Simulation summary

Within HISS+SOC, trigonal SrZrP₂O₈ (P3̄) (remark: without LO-TO splitting) is found to have an ω_max(Γ) of 1268 cm^-1.
Within DFT-r2SCAN, rhombohedral SnGe₄SSe₄ (R3m) (uniaxial strain ∥ [0001]: -3%, transverse dimensions constant) (remark: without LO-TO splitting) is found to have an ω_max(Γ) of 253 cm^-1.
Within HSE12, LuCoC2 (Amm2) (remark: doubtful: the differences between the cells may be largely numerical noise or rounding; without LO-TO splitting) is found to have an ω_max(Γ) of 1398 cm^-1.
Within DFT-PBEsol, tetragonal SrNiRuGe₂ (I4̄m2) (remark: without LO-TO splitting) is found to have an ω_max(Γ) of 286 cm^-1.
Within DFT-PBEsol, trigonal Ga₂AlAs₃ (P3m1) (under 1 GPa) (remark: without LO-TO splitting) is found to have an ω_max(Γ) of 369 cm^-1.
tetragonal Zn₂Cu (P4/nmm) (-3.6% (001) biaxial strain, out-of-plane dimension fixed) was studied in DFT-PBEsol (remark: without LO-TO splitting), where its ω_max(Γ) equals 258 cm^-1.
trigonal SiGe₄C (P3m1) (under 1.5 GPa) was studied in DFT (LDA) (remark: without LO-TO splitting), where its ω_max(Γ) equals 660 cm^-1.
orthorhombic Pd₃In (Pmmn) was studied in DFT-HSE06 (remark: without LO-TO splitting), where its ω_max(Γ) equals 200 cm^-1.
Within DFT-r2SCAN, cubic CrFe₄Co (F4̄3m) (remark: without LO-TO splitting) is found to have an ω_max(Γ) of 460 cm^-1.
tetragonal W₂P (I4/mcm) (same cell size and shape as W₂B) was studied in DFT-r2SCAN (remark: without LO-TO splitting), where its ω_max(Γ) equals 510 cm^-1.
trigonal Cd₄Zn₄S₇Se (P3m1) was studied in DFT-r2SCAN (remark: without LO-TO splitting), where its ω_max(Γ) equals 339 cm^-1.
monoclinic La₂LuAlO₆ (P2₁/c) (same cell size and shape as La₂LuScO₆) was studied in DFT-PBEsol (remark: without LO-TO splitting), where its ω_max(Γ) equals 587 cm^-1.